Calculated properties

TcSi [P213] by r2SCAN → magnetization M 0.00 μB per atom